DFT results

Formula & Space group & System & Theory & Remark & Result \\
\hline
orthorhombic Sc$_{2}$Co$_{2}$Al & Cmmm & - & r²SCAN & - & magnon stiffness constant D 885 meV Å²; micromagnetic exchange constant 7.2 pJ/m \\
Cs3SrMn2Br9 & P-3m1 & - & r2SCAN with spin–orbit coupling & - & anisotropy constant K -0.0023 MJ/m³; magnetocrystalline energy -0.0037 meV per magnetic atom \\
CuAuF5 & C2/c & - & r2SCAN+U+rVV10 & - & Au-site V$_{zz}$ -26.6 ×10²¹ V/m²; quadrupole asymmetry parameter for gold 0.29 \\
RbHgI3·H2O & Cc & - & r2SCAN+rVV10 & - & Hg-site V$_{zz}$ -14.6 ×10²¹ V/m²; quadrupole asymmetry parameter for mercury 0.90 \\
cubic CdS(110) with a tetragonal TaAs(001) overlayer & - & - & r2SCAN+rVV10 & this method failed a lab check: work of separation & work of separation 0.41 J/m² \\
triclinic Ag$_{5}$AuSe$_{3}$ & P$\bar{1}$ & - & r²SCAN & - & Au-site V$_{zz}$ 24.6 ×10²¹ V/m²; quadrupole asymmetry parameter for gold 0.48; absolute value of the nuclear quadrupole coupling constant of gold 325 MHz; highest Au NQR frequency 169 MHz \\
tetragonal calcium nickel nitride (CaNiN) & P4$_{2}$/mmc & - & r²SCAN & - & shortest Ni–N distance 1.77 angstrom; shortest Ca–N distance 2.49 angstrom \\
ErSi & Cmcm & - & PBE0 & - & enthalpy of formation -0.88 eV atom⁻¹ \\
AgAlTe2 & I-42d & Mn on Al's site, in the growth that favours it most & r2SCAN+rVV10 with HSE06 band edges & further charges may be stable & defect formation energy ΔH$_{D}$,q (q = -1, E$_{F}$ = E$_{V}$) 1.03 eV \\
orthorhombic ordered In$_{4.5}$Ga$_{0.5}$Sn & Pmmm & - & r²SCAN & - & ΔE$_{hull}$ 73 meV per atom \\
Mg5IrPd4 & P4/mmm & 193Ir Mössbauer spectrum & r²SCAN & - & ΔE$_{Q}$(Ir) 1.13 mm/s; Ir-site V$_{zz}$ 7.32 ×10²¹ V/m²; quadrupole asymmetry parameter for iridium 0.00 \\
tetragonal Ir$_{2}$VGa & P4/mmm & - & r2SCAN with spin–orbit coupling & - & anisotropy constant K 0.34 MJ/m³; magnetocrystalline energy 0.12 meV per magnetic atom \\
tetragonal Mg$_{4}$Ir & I4/m & - & r²SCAN & - & Ir-site V$_{zz}$ 4.54 ×10²¹ V/m²; quadrupole asymmetry parameter for iridium 0.00 \\
monoclinic cadmium metaphosphate (CdP$_{2}$O$_{6}$) & C2/c & evaluated at temperature T = 300 K & r²SCAN & - & frequency at 90% cumulative lattice thermal conductivity for 100 nm grains 216 cm⁻¹ \\
rhombohedral Mo$_{3}$Cr$_{3}$Si$_{2}$ & R32 & - & r²SCAN & - & Weiss temperature θ$_{W}$ 33 K \\
hexagonal ordered InSe$_{0.75}$S$_{0.25}$ & P6$_{3}$mc & p-type transport & r2SCAN with spin–orbit coupling & The undoped crystal's own electrons and holes change the coefficient by 10 μV/K or more up to 10¹⁸ per cm³ at 900 K, and the second set's often at heavier doping and lower temperature too. Those values hang on the gap, and on giving electrons and holes the same relaxation time. r2SCAN usually makes a gap too narrow. HSE06 gives these bands a gap of 1.25 eV & S at carrier concentration 1e+21 cm⁻³ and T = 600 K 33 μV K⁻¹ \\
InGaSeS2 & Cmc21 & - & r2SCAN+rVV10 & - & root-mean-square displacement of indium atoms along a at 298 K 0.099 angstrom; rms vibrational amplitude of In in the b direction at 298 K 0.122 angstrom; square root of the c-axis mean-square displacement (MSD) of In at 298 K 0.101 angstrom; root-mean-square displacement of gallium atoms along a at 298 K 0.096 angstrom; rms vibrational amplitude of Ga in the b direction at 298 K 0.126 angstrom; square root of the c-axis mean-square displacement (MSD) of Ga at 298 K 0.093 angstrom \\
orthorhombic CrMnAlB$_{2}$ & Amm2 & - & r2SCAN with spin–orbit coupling & - & anisotropy constant K 0.044 MJ/m³; magnetocrystalline energy 0.0065 meV per magnetic atom \\
monoclinic Cu$_{2}$MnGeTe$_{2}$S$_{2}$ & C2 & - & r²SCAN & - & root-mean-square displacement of copper atoms along a at 298 K 0.128 angstrom; rms vibrational amplitude of Cu in the b direction at 298 K 0.130 angstrom; square root of the c-axis mean-square displacement (MSD) of Cu at 298 K 0.130 angstrom; root-mean-square displacement of manganese atoms along a at 298 K 0.130 angstrom; rms vibrational amplitude of Mn in the b direction at 298 K 0.118 angstrom; square root of the c-axis mean-square displacement (MSD) of Mn at 298 K 0.113 angstrom \\
orthorhombic V$_{6}$CrPt & Amm2 & - & r²SCAN & - & mean spins by Hirshfeld partitioning (Cr) 1.46 μB \\
cubic Cd$_{3}$Al$_{2}$Si$_{3}$O$_{12}$ & Ia$\bar{3}$d & evaluated at temperature T = 300 K & r²SCAN & - & frequency at 50% cumulative lattice thermal conductivity for 100 nm grains 64 cm⁻¹; frequency at 90% cumulative lattice thermal conductivity for 100 nm grains 348 cm⁻¹ \\
cubic ZnGa$_{2}$O$_{4}$(100) with a tetragonal K$_{2}$HgO$_{2}$(001) overlayer & - & - & r2SCAN+rVV10 & - & minimum atom–atom distance between film and substrate 2.84 angstrom \\
triclinic Hg$_{2}$P$_{2}$O$_{7}$·2H$_{2}$O & P$\bar{1}$ & H$_\text{i}$ center & r2SCAN with HSE06 band edges & - & ε(+/0) − E$_{v}$ 2.94 eV; E$_{c}$ − ε(+/0) 0.84 eV \\
cubic ZnRh$_{2}$Se$_{4}$ & Fd$\bar{3}$m & Al$_\text{Zn}$ center & DD-RSH-CAM & - & ε(+/0) − E$_{v}$ 1.27 eV; E$_{c}$ − ε(+/0) 0.08 eV \\